Computed values

According to r2SCAN+U, rhombohedral MgScTi(PO4)3 (space group R3c) has a theoretical density of 3.00 g cm⁻³ and an energy above the lowest-energy combination of other phases of 34 meV atom⁻¹.
According to r2SCAN+rVV10, monoclinic Na2MgGeTe4 (space group C2) has a theoretical density of 4.32 g cm⁻³ and a cohesion energy of 2.97 eV per atom.
At the r2SCAN+rVV10 level, orthorhombic Cs2PtS2 (space group Immm) shows a theoretical density of 6.14 g cm⁻³, an energy above the lowest-energy combination of other phases of -88 meV atom⁻¹ and a cohesion energy of 3.89 eV per atom.
At the r2SCAN+rVV10 level, triclinic La5C2I9 (space group P-1) shows a theoretical density of 5.43 g cm⁻³, an energy above the lowest-energy combination of other phases of -18 meV atom⁻¹ and a cohesion energy of 4.64 eV per atom.
At the r²SCAN level, Ta3Nb7 (space group C2/m) shows a theoretical density of 10.99 g cm⁻³, an energy above the lowest-energy combination of other phases of 5 meV atom⁻¹, a cohesion energy of 6.89 eV per atom and a DOS(EF) of 1.33 per eV per atom.
At the r²SCAN level, monoclinic MnTaO4 (space group P2/c) shows a theoretical density of 7.64 g cm⁻³, an energy above the lowest-energy combination of other phases of 6 meV atom⁻¹ and a cohesion energy of 6.43 eV per atom.
At the r2SCAN+rVV10 level, Pb(SeO3)2 (space group P21/c) shows a theoretical density of 5.44 g cm⁻³, an energy above the lowest-energy combination of other phases of 100 meV atom⁻¹ and a cohesion energy of 3.72 eV per atom. Measurements on Pb(SeO3)2 (monoclinic) find a density of 5.461 g/cm³ (X-ray diffraction).
According to r²SCAN, cubic NbRhSb (space group F-43m) has a theoretical density of 8.89 g cm⁻³, an energy above the lowest-energy combination of other phases of 160 meV atom⁻¹, a cohesion energy of 5.25 eV per atom and a DOS(EF) of 0.63 per eV per atom.